rev-vdW-DF2 run on H adatom on the Si-terminated TaSi2(10-12) surface, H coverage 9.8 atoms/nm² (10 per cell), most weakly bound adatom at its most stable site, the rest staying adsorbed (remark: metastable, as a structure with another adatom moved lies lower) finished: height of H above the clean surface's top atoms = 0.21 Å, distance from H to the nearest Si = 1.69 Å, distance from H to the nearest Ta = 1.93 Å, distance from H to the nearest other H of the layer = 2.39 Å, Bader charge of H = -0.53 e